{"formula": "4H-SiC", "sg": "P63mc", "case": "In on C's site, 4H polytype, hexagonal (h) C site, charge -1, no free-carrier scattering, averaged over directions", "xc": "PBEsol (partly with r²SCAN force constants) + T-matrix and Boltzmann transport", "remark": "the same calculation in r2SCAN missed its lab check on dopants that give free carriers; the defect's scattering is probably a little low; rough, as it's largely extrapolated to long waves; from a small supercell, whose images affect the defect strongly", "κ_lat(300 K) at a defect concentration of 1×10²¹ cm⁻³ [W/m-K]": 40.9}